DFT results

r2SCAN meta-GGA gives Mg2P2Sr (space group #164) (at 600 kelvin) a phonon thermal conductivity of 3.6 W/(m K), an isotopically pure lattice thermal conductivity of 3.6 W/(m K), a lattice thermal conductivity at a grain size of 100 nm of 2.6 W/(m K), a lattice thermal diffusivity α_L of 2.1 mm²/s, a ρc_v of 1.74 MJ/(m³ K) and a heat-capacity-weighted mean anharmonic linewidth relative to frequency (%) of 2.5.
r2SCAN+U predicts that Sr2CoRuO6 (space group C2/m) has a mean on-site interatomic force constant (IFC) for Sr of 97 N/m, a mean on-site interatomic force constant (IFC) for Co of 222 N/m, a mean on-site interatomic force constant (IFC) for Ru of 542 N/m and a mean on-site interatomic force constant (IFC) for O of 176 N/m.
r2SCAN meta-GGA predicts that LaGaTeO6 (space group P-31c) has a static ε_r of 14.4.
r2SCAN meta-GGA predicts that Ba3SrMg2Si4O14 (space group Cm) has a refractive index for light polarized at θ = 88° from z and φ = 0° from x of 1.662, a refractive index for polarisation parallel to the b-axis of 1.667 and a refractive index for light polarized at θ = 2° from z and φ = 180° from x of 1.689.
r2SCAN meta-GGA gives Al8Cu4Pr (space group #139) an electrical resistivity at 300 K of 14.0 uOhm cm.
r2SCAN meta-GGA gives MnSe4V2 (space group #12) (at 600 kelvin) a 3rd-order/2nd-order force ratio in percent for thermal displacements with classical statistics of 25, a percentage share of four-phonon interactions in the scattering of heat-conducting phonons of 12 and a coherence contribution to lattice thermal conductivity in percent of 9.
r2SCAN meta-GGA predicts that LaNi2In (space group Pmma) has a highest phonon frequency ω_max of 232 1/cm, a mean phonon frequency of 128 1/cm, a Debye characteristic temperature from the first moment of the phonon spectrum of 245 K, a widest phononic band gap of 0 1/cm, an E_ZPE of 23.8 meV/atom and an isochoric specific heat capacity (298 K) of 0.259 J/g·K.
r2SCAN meta-GGA predicts that BeMgSe2 (space group #122) has a formation enthalpy of -1.16 eV/atom.